HSE06 + transition-state theory with a kT/h prefactor run on Ge DB backed by three Ge atoms near the Ge(001)/GeO2 interface, 1.5 Å into the Ge from interface 2, total charge 0, reaction: Ge-H → bare Ge + H in a nearby bond (remark: one path at one site in one model; may include a change elsewhere in the stack; more than one step, with one saddle converged; the products have a lower arrangement; not checked against measurements) finished: log10 of the zero-point-corrected reverse rate per second (at 125 °C) = 6.5, log10 of the zero-point-corrected reverse rate per second (at 400 °C) = 9.3
ωB97M-V//r2SCAN+rVV10 run on (100) face of β-ZrF4, reaction ZrBr2* + F* + SiBr4(g) → ZrBr3* + SiFBr3(g) at a top Zr atom (originally bonded to 6 F), 1.54 nm² supercell (remark: not checked against measurements; a state may be metastable) finished: reaction energy of the ligand's uptake = 0.10 eV